{"formula": "otherwise H-terminated InN(0001)", "case": "reaction N2H4(g) + CH3* → N2H3* + CH4(g) (exchange with a surface group; the molecule's H atom bonds to the surface group's C atom, and the rest of the molecule stays on the surface) at a surface In atom, 3/4 ML H, with an H-terminated In neighbour, 1.30 nm² supercell", "xc": "rev-vdW-DF2//r²SCAN+rVV10", "remark": "not checked against measurements; its electronic state is in doubt", "energy of reaction between isolated reactants and isolated products [eV]": -0.47, "desorption energy of the volatile product [eV]": 0.20}